{"compound": "tetragonal Ta2VBi", "space_group": "P4/mmm", "system": "without spin polarization", "method": "r²SCAN+rVV10", "formation energy [eV atom⁻¹]": 0.00}
{"compound": "triclinic Cs4SnGe8", "space_group": "P1", "method": "r2SCAN", "formation energy [eV atom⁻¹]": -0.21}